First-principles data

Formula  Space group  Case  Functional  Remark  Result  measured
copper cadmium iodide (CuCdI₃)  C2/m, no. 12  -  N12-SX  -  calculated smallest direct gap 2.376 eV  -
lutetium indium niobium oxide (LuInNb₂O₈)  Cm, no. 8  -  AM05  -  hole mass (harmonic mean over directions) 3.331 m_e  -
CuAgMnSnSe4  I-4  -  PBEsol  -  density of states within about 0.2 eV of the Fermi level 0.209 states/eV per atom; spin polarisation near the Fermi level 12.35 %; largest spin moment on one atom 4.034 μB  -
SiO₂ (silicon(IV) oxide)  I4̄2d, no. 122  +1% uniaxial strain parallel to [110]  r²SCAN  -  energy relative to the unstrained cell 0.225 meV/atom; uniaxial stress, positive in tension 0.497 GPa  -
hafnium tungsten platinum sulfide (HfWPtS₆)  P3m1, no. 156  -  LDA (VWN)  -  calculated band gap 0.00 eV  -
BeO (beryllium monoxide)  P4₂/mnm, no. 136  (110) biaxial strain, ε = +4.5%  AM05  without LO-TO splitting  highest zone-center phonon frequency 908 cm⁻¹  unstrained BeO (bromellite, P63mc): highest zone-centre phonon 1097 cm⁻¹ (Raman)
MgAlGaSnAs₄  I4̄, no. 82  -  HSE06  -  highest zone-centre vibration of the computed cell 337.6 cm⁻¹; energy of mixing from MgGa2SnAs4 and MgAl2SnAs4 in the I-42m structure 1.051 meV/atom  -
hafnium zinc indium nitride (Hf₄ZnInN₂)  P6̄m2, no. 187  -  PBEsol  -  density of states within about 0.2 eV of the Fermi level 0.319 states/eV per atom; shear modulus (Hill average) 97.33 GPa; Young's modulus (Hill average) 241.7 GPa; elastic constant C11 288.5 GPa; elastic constant C12 77.47 GPa; elastic constant C13 106.2 GPa  -
Ni2AlSi  Fm-3m  -  SevenNet-l3i5 (machine-learned potential)  -  longitudinal speed of sound in a polycrystal 6.060 km/s; transverse speed of sound in a polycrystal 1.755 km/s; elastic Debye temperature 264.1 K  -
indium gallium aluminum nitride (InGaAlN₃)  Cm, no. 8  -  LDA  -  formation energy -0.87 eV per atom  -
barium strontium calcium selenide (Ba₂SrCaSe₄)  Cmmm, no. 65  -  PBEsol  -  longitudinal speed of sound in a polycrystal 4.069 km/s; transverse speed of sound in a polycrystal 2.339 km/s; elastic Debye temperature 244.5 K  -
2H-carborundum  P6₃mc, no. 186  sheared by +4.5% between the [112̄0] and [11̄00] axes  PBEsol  -  energy relative to the unstrained cell 12.82 meV/atom; shear stress 8.819 GPa  -